Simulation summary

1. Na$_{2}$HfSe$_{3}$ (sodium hafnium selenide) (space group C2/m): HSE06 hybrid DFT computed min. direct gap 2.56 eV, computed fundamental gap including spin–orbit effects 2.22 eV
2. NaY(SO$_{4}$)$_{2}$ (sodium yttrium sulfate) (space group I-4): HSE06 hybrid DFT computed min. direct gap 7.13 eV
3. α-lead tetrafluorostannate (space group P4/nmm): HSE06 hybrid DFT computed min. direct gap 4.38 eV, computed fundamental gap including spin–orbit effects 4.13 eV; vs measured: PbSnF4 (fluorite, Fm-3m): band gap = 3.5 eV (quenched to room temperature)
4. La3YSc4O12 (space group Pm): HSE06 hybrid DFT computed min. direct gap 5.92 eV
5. LaNiB3O7 (space group Cmme): r2SCAN+U computed min. direct gap 3.94 eV, computed fundamental gap including spin–orbit effects 3.93 eV
6. AgTaN$_{2}$ (silver tantalum nitride) (space group I-42d): HSE06 hybrid DFT computed min. direct gap 3.12 eV
7. BaP2SrZn (space group Cmc2_1): HSE06 hybrid DFT computed min. direct gap 1.17 eV, computed fundamental gap including spin–orbit effects 0.61 eV
8. Sr$_{3}$Sb$_{2}$Te$_{2}$S$_{4}$ (space group R-3m): HSE06 hybrid DFT computed min. direct gap 1.39 eV, computed fundamental gap including spin–orbit effects 1.16 eV
9. Sr2Sb2O7 (space group P-1): HSE06 hybrid DFT computed min. direct gap 3.57 eV
10. Sr$_{3}$Sc$_{4}$O$_{9}$ (strontium scandium oxide) (space group R3): r2SCAN0 computed min. direct gap 6.15 eV, crystal density 4.50 g/cm^3, decomposition energy ΔE$_{d}$ (compound minus competing phases) 46 meV atom⁻¹
11. PbZn$_{2}$GeN$_{4}$ (space group Pmn2$_{1}$): HSE06 hybrid DFT computed min. direct gap 1.11 eV, computed fundamental gap including spin–orbit effects 1.13 eV, crystal density 7.56 g/cm^3, decomposition energy ΔE$_{d}$ (compound minus competing phases) 271 meV atom⁻¹
12. Ca$_{2}$Sb$_{2}$S$_{5}$ (space group P2$_{1}$/c): r2SCAN+rVV10 computed min. direct gap 1.75 eV
13. Cu12AuO4(PO4)3 (space group Cm): HSE06 hybrid DFT computed min. direct gap 0.39 eV
14. K$_{2}$ZrTe$_{3}$ (potassium zirconium telluride) (space group P2$_{1}$/c): HSE06 hybrid DFT computed min. direct gap 0.80 eV, computed fundamental gap including spin–orbit effects 0.67 eV
15. Cs$_{2}$PtC$_{2}$ (cesium platinum carbide) (space group P-3m1): HSE06 hybrid DFT computed min. direct gap 2.00 eV, computed fundamental gap including spin–orbit effects 1.53 eV
16. K$_{3}$Nb(O$_{2}$)$_{4}$ (potassium tetraperoxoniobate) (space group I-42m): HSE06 hybrid DFT computed min. direct gap 4.78 eV, computed fundamental gap including spin–orbit effects 4.64 eV, crystal density 3.01 g/cm^3, decomposition energy ΔE$_{d}$ (compound minus competing phases) 98 meV atom⁻¹